First-principles data

Compound & Space group & Method & Result \\
\hline
CsY3Zn4Te2 & R3m & DFT-r2SCAN & energy of formation -0.9 eV/atom \\
PtAuPbBi & P3m1 & DFT-r2SCAN & net moment 0.0 μB/atom \\
HgScF3 & Pm-3m & DFT-HSE06 & calculated least direct gap 2.87 eV \\
Pd5AlI2 & I4/mmm & DFT-r2SCAN & share of sunlight that a flat surface absorbs 50 %; plasmonic quality −ε1/ε2 at 633 nm 0.00; reflectance at 633 nm 57 %; transmittance of daylight through a film 10 nm thick 26 % \\
LiSn & P4/mmm & DFT-PBEsol & density 5.16 g/cm³; states at Fermi level 0.32 per eV per atom \\
MgInS2Br & R-3m & optB86b-vdW & density 4.13 g/cm³; energy above competing phases 31 meV/atom \\
TlAlO2 & I-42d & r²SCAN+rVV10 & net moment 0.0 μB/atom \\
double perovskite Sr2ZnTeO6 & I4/m & r²SCAN+rVV10 & density 6.20 g/cm³; energy above competing phases -7 meV/atom; cohesive energy 4.82 eV/atom \\